Crystal & Space group & Functional & Result \\
\hline
orthorhombic OsBr$_4$ & Pbca & r2SCAN+rVV10 & maximum sphere-projected spin moment 1.07 μ_B; splitting between spin-up and spin-down bands averaged over the top 1 eV of filled states 0.007 eV; average spin splitting in the lowest 1 eV of unoccupied states 0.005 eV; ΔE (lowest non-altermagnetic order minus lowest altermagnetic order) 0.7 meV per magnetic atom \\
monoclinic AgMg$_3$C$_4$O$_{12}$ & C2 & r2SCAN & maximum sphere-projected spin moment 0.39 μ_B \\
monoclinic AlMn$_8$CrTa$_2$ & Cm & r2SCAN & maximum sphere-projected spin moment 3.13 μ_B \\
trigonal RhCr$_2$Te$_6$ & P$\bar{3}$1m & r2SCAN+rVV10 & maximum sphere-projected spin moment 3.02 μ_B \\
O3-type CrNaO$_2$ & - & r2SCAN+U & maximum sphere-projected spin moment 2.45 μ_B \\
ZnCoTeO6 & P-31c & r2SCAN+U & maximum sphere-projected spin moment 0.96 μ_B \\
orthorhombic MnGdFrSe$_3$ & Cmcm & r2SCAN+rVV10 & maximum sphere-projected spin moment 6.99 μ_B; ΔE (lowest non-altermagnetic order minus lowest altermagnetic order) -15 meV per magnetic atom \\
tetragonal U$_2$BaCs$_2$O$_7$ & I4/mmm & r2SCAN+U & maximum sphere-projected spin moment 0.85 μ_B \\